First-principles data

Crystal, Space group, Functional, Heat of formation [eV atom⁻¹]
Na3TaO4, #12, DFT (r2SCAN), -2.48
MgHBr, #166, DFT (r2SCAN), -0.90
Ca2Pd, #62, DFT (r2SCAN), -0.51
CdNiO2, #227, r2SCAN+U, -1.21
MoNiB2, #62, DFT (r2SCAN), -0.42
Y2Pt, #62, DFT (r2SCAN), -1.00
Li25Lu6Ir5, #123, DFT (r2SCAN), -0.28
MgCd(SCN)4, P21, DFT (r2SCAN), -0.08
ZrNi2Ge2, #139, DFT-PBE, -0.56
Pb2Al2Te5, P-3m1, rVV10, -0.33
SrRu4As12 skutterudite, -, DFT (r2SCAN), -0.48
Y3AlO, Pm-3m, DFT (r2SCAN), -1.48